Computed values

amorphous Al2O3 film surface with an areal OH density of 7.2/nm², reaction O-H* + WF6 → O-WF5* + HF, cell footprint 1.11 nm², gas pressure set to 10 Pa | transition-state theory on optB88-vdW//r2SCAN+rVV10 (remark: r2SCAN+rVV10 missed its lab check on sticking probabilities; a higher saddle may lie on the way; includes a surface proton's move; one patch of a glass that a learned potential made; other bonds change too; the slab has a lower form) | log10 of the site-normalised net rate (s⁻¹) at 150 °C, parallel reactions not considered 2.2 | log10 of the site-normalised net rate (s⁻¹) at 250 °C, parallel reactions not considered 3.9 | log10 of the site-normalised net rate (s⁻¹) at 350 °C, parallel reactions not considered 3.6 | log10 of the site-normalised net rate (s⁻¹) at 450 °C, parallel reactions not considered 3.1
bare W(110), reaction Hf(NMe2)4 → C8H23HfN4* + H* (by C-H scission; Hf(NMe2)4 = tetrakis(dimethylamido)hafnium) at a full inhibitor layer of methanesulfonic acid (bound by MeSO3H → CH3SO3* + ½ H2; 6.1 per nm²), 1.48 nm² cell, gas at 10 Pa | transition-state theory on rev-vdW-DF2//r2SCAN+rVV10 (remark: not checked against measurements; a product has no bond to the surface, and might desorb; an inhibitor lifts off the surface, over an unknown barrier; an unconfirmed saddle; assumes that the H is carried off; includes a rearrangement of the surface; the inhibitors move aside, over an unknown barrier; with estimated vibrations) | log10 of the site-normalised net rate (s⁻¹) at 150 °C, parallel reactions not considered -12.6 | log10 of the site-normalised net rate (s⁻¹) at 250 °C, parallel reactions not considered -11.5 | log10 of the site-normalised net rate (s⁻¹) at 350 °C, parallel reactions not considered -10.7
amorphous SiO2 film surface with an areal OH density of 4.1/nm², reaction [C4H10O3P]* + Mo(cht)(CO)3 → [C4H10O3P]Mo(cht)(CO)2* + CO (Mo(cht)(CO)3 = tricarbonyl(cycloheptatriene)molybdenum) at a full inhibitor layer of butylphosphonic acid (bound by BuPO3H2 + OH* → PC4H10O3* + H2O; 3.4 per nm²), less one molecule per cell,, cell footprint 1.45 nm², gas pressure set to 10 Pa | transition-state theory on rev-vdW-DF2//r2SCAN+rVV10 (remark: not checked against measurements; an unconfirmed saddle; one patch of a glass that a learned potential made; the separated products may be too high; the slab has a lower form; with estimated vibrations) | log10 of the site-normalised net rate (s⁻¹) at 150 °C, parallel reactions not considered -9.8 | log10 of the site-normalised net rate (s⁻¹) at 250 °C, parallel reactions not considered -8.1 | log10 of the site-normalised net rate (s⁻¹) at 350 °C, parallel reactions not considered -6.9
H-terminated Si(100)-(2×1), one H per surface dimer atom, reaction MoCp2H2 → MoH(C5H5)2* + H* (opening one of the surface's Si-Si bonds; MoCp2H2 = bis(cyclopentadienyl)dihydridomolybdenum), cell footprint 1.18 nm², gas pressure set to 10 Pa | transition-state theory on r2SCAN+rVV10 (remark: this method missed its lab check on sticking probabilities; the product can fall back, so it assumes a further step that takes 1 s) | log10 of the site-normalised net rate (s⁻¹) at 150 °C, parallel reactions not considered -13.5 | log10 of the site-normalised net rate (s⁻¹) at 250 °C, parallel reactions not considered -11.2 | log10 of the site-normalised net rate (s⁻¹) at 350 °C, parallel reactions not considered -10.8 | log10 of the site-normalised net rate (s⁻¹) at 450 °C, parallel reactions not considered -11.1
bare Ru(0001), reaction Hf(NMe2)4 → Hf(NMe2)3* + NMe2* (Hf(NMe2)4 = tetrakis(dimethylamido)hafnium) at a full inhibitor layer of 1,2,4-triazole (bound by triazole → C2H3N3*; 3.8 per nm²), 1.57 nm² cell, gas at 10 Pa | transition-state theory on optB88-vdW//r2SCAN+rVV10 (remark: not checked against measurements; an unconfirmed saddle; the inhibitors move aside, over an unknown barrier; the product can fall back, so it assumes a further step that takes 1 s; with estimated vibrations) | log10 of the site-normalised net rate (s⁻¹) at 150 °C, parallel reactions not considered -20.7 | log10 of the site-normalised net rate (s⁻¹) at 250 °C, parallel reactions not considered -20.6 | log10 of the site-normalised net rate (s⁻¹) at 350 °C, parallel reactions not considered -20.5
β-Si3N4(0001) surface with OH and NH densities of 6.0 and 6.0 nm⁻², respectively, reaction O-H* + Mo(C6H6)2 → O-Mo(C6H6)(C6H6·H)*, cell footprint 1.50 nm², gas pressure set to 10 Pa | transition-state theory on HSE06-D3(BJ)//r2SCAN+rVV10 (remark: r2SCAN+rVV10 missed its lab check on sticking probabilities; a lower path may exist; a structure isn't fully relaxed; the product can fall back, so it assumes a further step that takes 1 s; the slab has a lower form) | log10 of the site-normalised net rate (s⁻¹) at 150 °C, parallel reactions not considered -13.4 | log10 of the site-normalised net rate (s⁻¹) at 250 °C, parallel reactions not considered -13.4 | log10 of the site-normalised net rate (s⁻¹) at 350 °C, parallel reactions not considered -13.5 | log10 of the site-normalised net rate (s⁻¹) at 450 °C, parallel reactions not considered -13.5
Ta(110) (clean surface), reaction MoOCl4 → MoCl4* + O*, cell footprint 1.23 nm², gas pressure set to 10 Pa | transition-state theory on optB88-vdW//r2SCAN+rVV10 (remark: r2SCAN+rVV10 missed its lab check on sticking probabilities; a higher saddle may lie on the way; a lower, reacted state exists; with estimated vibrations) | log10 of the site-normalised net rate (s⁻¹) at 150 °C, parallel reactions not considered 4.2 | log10 of the site-normalised net rate (s⁻¹) at 250 °C, parallel reactions not considered 4.2 | log10 of the site-normalised net rate (s⁻¹) at 350 °C, parallel reactions not considered 4.1 | log10 of the site-normalised net rate (s⁻¹) at 450 °C, parallel reactions not considered 4.1
amorphous HfO2 film surface with an areal OH density of 6.7/nm², reaction [C6H5S]* + HfCp(NMe2)3 → NMe2* + [C6H5S]Hf(C5H5)(NMe2)2 (HfCp(NMe2)3 = (cyclopentadienyl)tris(dimethylamido)hafnium) at a full inhibitor layer of benzenethiol (bound by PhSH + OH* → C6H5S* + H2O; 4.2 per nm²), cell footprint 1.19 nm², gas pressure set to 10 Pa | transition-state theory on rev-vdW-DF2//r2SCAN+rVV10 (remark: not checked against measurements; a higher saddle may lie on the way; from a constrained structure, not a true saddle; one patch of a glass that a learned potential made; with estimated vibrations) | log10 of the site-normalised net rate (s⁻¹) at 150 °C, parallel reactions not considered -42.3 | log10 of the site-normalised net rate (s⁻¹) at 250 °C, parallel reactions not considered -35.6 | log10 of the site-normalised net rate (s⁻¹) at 350 °C, parallel reactions not considered -31.0
bare Co(0001), reaction Ru(tmm)(CO)3 → Ru(tmm)(CO)2* + CO* (Ru(tmm)(CO)3 = tricarbonyl(trimethylenemethane)ruthenium) at a full inhibitor layer of butanethiol (bound by BuSH → C4H9S* + ½ H2; 6.1 per nm²), 1.47 nm² cell, gas at 10 Pa | transition-state theory on optB88-vdW//r2SCAN+rVV10 (remark: not checked against measurements; from a constrained structure, not a true saddle; other bonds change too; the final products' energy is unknown; the inhibitors move aside, over an unknown barrier; the top may be a constrained point on the way into the layer; with estimated vibrations) | log10 of the site-normalised net rate (s⁻¹) at 150 °C, parallel reactions not considered -81.1 | log10 of the site-normalised net rate (s⁻¹) at 250 °C, parallel reactions not considered -65.9 | log10 of the site-normalised net rate (s⁻¹) at 350 °C, parallel reactions not considered -55.5
Mo(110) (clean surface), reaction InMe3 → InCH3* + CH3* + CH3* (in which further bonds part too; InMe3 = trimethylindium), cell footprint 1.12 nm², gas pressure set to 10 Pa | transition-state theory on optB88-vdW//r2SCAN+rVV10 (remark: r2SCAN+rVV10 missed its lab check on sticking probabilities; an upper limit; no saddle was found; other bonds change too) | log10 of the site-normalised net rate (s⁻¹) at 150 °C, parallel reactions not considered 4.3 | log10 of the site-normalised net rate (s⁻¹) at 250 °C, parallel reactions not considered 4.3 | log10 of the site-normalised net rate (s⁻¹) at 350 °C, parallel reactions not considered 4.2 | log10 of the site-normalised net rate (s⁻¹) at 450 °C, parallel reactions not considered 4.2
clean (100) surface of TiN, reaction HfCp2Cl2 → Hf(C5H5)Cl2* + C5H5* (HfCp2Cl2 = dichlorobis(cyclopentadienyl)hafnium), cell footprint 1.16 nm², gas pressure set to 10 Pa | transition-state theory on r2SCAN+rVV10 (remark: this method missed its lab check on sticking probabilities; the path was followed in a higher electronic state) | log10 of the site-normalised net rate (s⁻¹) at 150 °C, parallel reactions not considered -1.7 | log10 of the site-normalised net rate (s⁻¹) at 250 °C, parallel reactions not considered -0.2 | log10 of the site-normalised net rate (s⁻¹) at 350 °C, parallel reactions not considered -0.3 | log10 of the site-normalised net rate (s⁻¹) at 450 °C, parallel reactions not considered -0.3
bare tetragonal W2N(001), of the β-Mo2N type, reaction aniline → C6H6N* + H* (by C-H scission, on the surface's metal atoms), cell footprint 1.46 nm², gas pressure set to 10 Pa | transition-state theory on r2SCAN+rVV10 (remark: this method missed its lab check on sticking probabilities; assumes that the H is carried off; the slab has a lower form) | log10 of the site-normalised net rate (s⁻¹) at 150 °C, parallel reactions not considered 4.4 | log10 of the site-normalised net rate (s⁻¹) at 250 °C, parallel reactions not considered 4.4 | log10 of the site-normalised net rate (s⁻¹) at 350 °C, parallel reactions not considered 4.3 | log10 of the site-normalised net rate (s⁻¹) at 450 °C, parallel reactions not considered 4.3